Calculated properties

Compound  Symmetry  Method  Result
C15H19N  P-1  r²SCAN+rVV10 shifted to the HSE06 gap  refractive index at long wavelengths 1.71; electronic permittivity 2.91; refractive index at 589 nm 1.74; birefringence at long wavelengths 0.213; birefringence at 589 nm 0.238; Abbe number 34
RbK2CmV2O8  P-3m1  r²SCAN shifted to the HSE06 gap  refractive index at long wavelengths 1.84; electronic permittivity 3.38; refractive index at 589 nm 1.88; birefringence at long wavelengths 0.051; birefringence at 589 nm 0.051; Abbe number 29
Ba4CaMn2O9  P321  r²SCAN+U shifted to the HSE06 gap  refractive index at long wavelengths 2.08; electronic permittivity 4.34; refractive index at 589 nm 2.15; birefringence at long wavelengths 0.075; birefringence at 589 nm 0.090; Abbe number 21
Sr3Hf2VO9  C2/m  r²SCAN+U shifted to the HSE06 gap  refractive index at long wavelengths 2.03; electronic permittivity 4.11; refractive index at 589 nm 2.07; birefringence at long wavelengths 0.073; birefringence at 589 nm 0.088; onset of direct absorption at 1 per μm 4.27 eV
Li4FeH6  R-3c  r²SCAN shifted to the HSE06 gap  refractive index at long wavelengths 1.89; electronic permittivity 3.57; refractive index at 589 nm 1.94; birefringence at long wavelengths 0.017; birefringence at 589 nm 0.020; Abbe number 27
In2USnCl8  P-1  r²SCAN+rVV10 shifted to the HSE06 gap  refractive index at long wavelengths 2.00; electronic permittivity 3.99; refractive index at 589 nm 2.08; birefringence at long wavelengths 0.089; birefringence at 589 nm 0.118; onset of direct absorption at 1 per μm 2.48 eV
gallium(III) iodate  P6_3  r²SCAN shifted to the HSE06 gap  refractive index at long wavelengths 2.00; electronic permittivity 4.00; refractive index at 589 nm 2.05; birefringence at long wavelengths 0.140; birefringence at 589 nm 0.154; Abbe number 27
Li2ScNpO6  R3  r²SCAN shifted to the HSE06 gap + SOC  refractive index at long wavelengths 2.18; electronic permittivity 4.73; refractive index at 589 nm 2.29; birefringence at long wavelengths 0.003; birefringence at 589 nm 0.008; onset of direct absorption at 1 per μm 2.71 eV
Ag3AsS4  P-43n  r²SCAN shifted to the HSE06 gap  refractive index at long wavelengths 2.65; electronic permittivity 7.04; refractive index at 589 nm 2.98; onset of direct absorption at 1 per μm 2.16 eV; calculated onset above band gap 0.77 eV; onset of direct absorption at 10 per μm 2.55 eV
high-temperature La2WO6  -  r²SCAN shifted to the HSE06 gap  refractive index at long wavelengths 2.06; electronic permittivity 4.25; refractive index at 589 nm 2.11; birefringence at long wavelengths 0.007; birefringence at 589 nm 0.010; Abbe number 30
SrAg2(CO3)2  P-3  r²SCAN+rVV10 shifted to the HSE06 gap  refractive index at long wavelengths 1.73; electronic permittivity 2.99; refractive index at 589 nm 1.75; birefringence at long wavelengths 0.119; birefringence at 589 nm 0.126; Abbe number 47
manganese tris(metaphosphate)  P-1  r²SCAN+U shifted to the HSE06 gap  refractive index at long wavelengths 1.66; electronic permittivity 2.76; refractive index at 589 nm 1.69; birefringence at long wavelengths 0.093; birefringence at 589 nm 0.115; Abbe number 29